Simulation summary

Task: estimate the HSE06 hybrid DFT result for the potassium sodium iron oxide K₂Na₄Fe₂O₅ in P4₂/mnm.
Answer: largest absolute integrated magnetization in any Fe atomic sphere 3.22 μ_B and largest absolute integrated magnetization in any O atomic sphere 0.14 μ_B

Q: What does HSE06 hybrid DFT give for the radium bismuth iron oxide Ra₂BiFeO₆ in Fm-3m?
A: The largest absolute integrated magnetization in any Fe atomic sphere is 4.00 μ_B.

Q: What does HSE06 hybrid DFT give for the thallium palladium fluoride Tl₂PdF₅ in P4/mmm?
A: The largest absolute integrated magnetization in any Pd atomic sphere is 0.56 μ_B.

Task: estimate the HSE06 hybrid DFT result for C2H6MnO6S in Fddd.
Answer: largest absolute integrated magnetization in any Mn atomic sphere 4.30 μ_B